K8Sc9Zr18O18N18 in P3m1 was studied in r²SCAN, where its B_0 equals 149 GPa.

a Pb4Nb6Hf4MgC8(001) slab in P2/m was studied in r²SCAN, where its surface formation energy equals 0.46 J m-2.

Within r²SCAN, Co4Zn2N in Cmmm is found to have a magnetic moment per atom of 0.75 μ_B/atom.

Within r2SCAN+rVV10, Hg6Y3Na2Rb in P4/nmm is found to have a mass per unit volume of 8.62 g/cm3, a signed distance to the hull of all other phases (positive above) of 35 meV per atom, a cohesive energy (E_coh) of 2.11 eV/atom and a N(E_F) of 0.58 per eV per atom.